DFT results

According to DD-RSH-CAM with spin-orbit coupling, BiScO3 (R3c) has a calculated E_gap of 4.48 eV.
According to r²SCAN+rVV10, against HSE06's band edges, a Na interstitial (Na_{i}) in PbS3 (P2_1/m) has a position of the defect's donor level below E_CBM of 0.35 eV and a deepest defect level measured from the nearest band edge of 0.25 eV.
At the r²SCAN+rVV10 level, Ta3SiTe6 (Pnma) shows a modulus of rigidity of 27 GPa and a Young modulus of 66 GPa.
According to r²SCAN+rVV10, MgIn2Te4 (I-4) has an E_form of -0.61 eV/atom.